{"compound": "Cu (copper)", "space_group": "Fm-3m, #225", "system": "free-standing 1.68 nm diameter [100] nanowire, 69 atoms per repeat", "method": "PBEsol on rescaled r2SCAN geometries", "remark": "this method missed its lab check on elements' work functions", "work function Φ [eV]": 4.41}
{"compound": "Co(0001) (clean surface)", "system": "inhibitor layer of aniline (bound by aniline → C6H6N* + ½ H2), 1.47 nm² cell, 0.7 molecules per nm²", "method": "r2SCAN+rVV10", "electron work function [eV]": 4.20}